Calculated properties

[r2SCAN+rVV10//PBE0-D3(BJ)] gas-phase reaction Ru2Cl4(CO)6 → 2 RuCl2(CO)3 (remark: not checked against measurements): dissociation enthalpy ΔH_diss at 298 K = 196.5 kJ mol⁻¹